Calculated properties

Within PBEsol ΔSCF on r2SCAN+rVV10 geometries, a surface O atom (bonded to 2 Hf, and to Ga of the adsorbate; level with the adsorbate-free surface's top heavy atom) beside intact adsorbed GaEt3 on bare monoclinic HfO2(-111) (coverage 0.76 per nm²) (remark: its lab check passed, but had no case like this) is found to have a core-level O 1s binding energy (from the vacuum level of the adsorbate-free surface, calibrated to one measured line) of 535.06 eV and a core-level O 1s binding-energy shift (relative to the substrate's own line) of -0.59 eV.
Within PBEsol ΔSCF on r2SCAN+rVV10 geometries, an O atom (in C4H11HfO3; bonded to H and Hf; accepting an H bond from O) of the adsorbed product of the step O-Hf(OEt)3* + H2O → O-Hf(OH)(OEt)2* + EtOH (earlier: Hf(OEt)4 monomer binds at O-H and loses OEt as EtOH) on α-cristobalite SiO2(101) with 4.9 single silanols per nm² (coverage 0.61 per nm²) (remark: its lab check passed, but had no case like this; the product may have lower forms) is found to have a core-level O 1s binding energy (from the vacuum level of the adsorbate-free surface, calibrated to one measured line) of 537.65 eV and a core-level O 1s binding-energy shift (relative to the substrate's own line) of -0.29 eV.